First-principles data

Formula; Case; Method; Remark; Direction-averaged optical permittivity
P42/nmc-phase Hf₀.₅Zr₀.₅O₂ whose cation sites are 12.5% Y and whose O sites are 3.12% vacant, the vacancies compensating the dopant; polar-phase (111) in-plane lattice, ε∥ = +2%, this phase in its lowest-energy epitaxial orientation, single quasirandom Hf₁₄Zr₁₄Y₄O₆₂ supercell; r²SCAN; "not checked against measurements; the tetragonal cell is distorted, and is tetragonal only on average"; 4.71